First-principles data

| compound | system | functional | remark | binding energy (positive if bound) relative to interstitial H 3.8 Å into the amorphous HfO2, Fermi level at the VBM of amorphous InGa3Zn2O8 [eV] | binding energy (positive if bound) relative to interstitial H 3.8 Å into the amorphous HfO2, Fermi level at mid-gap of amorphous InGa3Zn2O8 [eV] | Eb (positive if bound) vs. interstitial H 3.8 Å into amorphous HfO2, EF at the conduction band minimum of amorphous InGa3Zn2O8 [eV] |
|---|---|---|---|---|---|---|
| O vacancy with added H near the amorphous HfO2/amorphous InGa3Zn2O8 interface | 2.0 Å into the a-HfO2 from interface 1 | hybrid DFT (HSE06) | one site in one model; includes a wider rearrangement of the stack; a lower structure may be missing; the passivant doesn't stay bonded at the defect; its depth differs with its charge; not checked against measurements | -0.31 | -0.31 | -0.31 |